1. BeSnAsP (space group Cc): r2SCAN meta-GGA formation energy from the elements -0.27 eV/atom
2. ScSbSe3 (space group P21/m): r2SCAN+rVV10 formation energy from the elements -1.11 eV/atom
3. Sc3Cu2Al (space group P4/mmm): r2SCAN meta-GGA formation energy from the elements -0.35 eV/atom
4. ZrIrxMn1−xGe (x = 0.5) (space group Pnma), configurationally random alloy: r2SCAN meta-GGA formation energy from the elements -0.83 eV/atom